At the DFT-r2SCAN level, IST [Immm, No. 71] shows a phonon energy below which half of the resistivity at 77 K lies of 10 meV.
According to DFT-r2SCAN, Ho2RhSi3 [P63/mmc, No. 194] has a phonon energy below which half of the resistivity at 77 K lies of 14 meV.
According to DFT-r2SCAN, Mg2Ni3P [R-3m] has a phonon energy below which half of the resistivity at 77 K lies of 20 meV.
According to DFT-r2SCAN, LaNi2Si2 [I4/mmm, No. 139] has a phonon energy below which half of the resistivity at 77 K lies of 12 meV.
At the PBEsol+SOC level, L12 LaPb3 [Pm-3m, No. 221] shows a phonon energy below which half of the resistivity at 77 K lies of 7.1 meV.
According to DFT-r2SCAN, BaIrGe3 [I4mm, No. 107] has a phonon energy below which half of the resistivity at 77 K lies of 12 meV.
At the DFT-r2SCAN level, ScRuGa3 [Pm-3m, No. 221] shows a phonon energy below which half of the resistivity at 77 K lies of 12 meV.
At the DFT-r2SCAN level, Zr3GaC [Cmcm] shows a phonon energy below which half of the resistivity at 77 K lies of 15 meV.
At the DFT-r2SCAN level, Zr4C3N [Pm-3m, No. 221] shows a phonon energy below which half of the resistivity at 77 K lies of 21 meV.
According to DFT-r2SCAN, YB2C2 [P4/mbm, No. 127] has a phonon energy below which half of the resistivity at 77 K lies of 20 meV.
According to DFT-r2SCAN, Sc2Ni2In [P4/mbm, No. 127] has a phonon energy below which half of the resistivity at 77 K lies of 14 meV.
According to DFT-r2SCAN, ZrNiBC [P4/nmm, No. 129] has a phonon energy below which half of the resistivity at 77 K lies of 21 meV.
According to DFT-r2SCAN, BaAg2 [P6/mmm, No. 191] has a phonon energy below which half of the resistivity at 77 K lies of 7.4 meV.
According to DFT-r2SCAN, Sr2IrPt3Al4 [P-4m2, No. 115] has a phonon energy below which half of the resistivity at 77 K lies of 9.5 meV.
According to PBEsol+SOC, La5BiTe4 [I4/mmm, No. 139] has a phonon energy below which half of the resistivity at 77 K lies of 9.6 meV.
At the DFT-r2SCAN level, TaGa3 [I4/mmm] shows a phonon energy below which half of the resistivity at 77 K lies of 13 meV.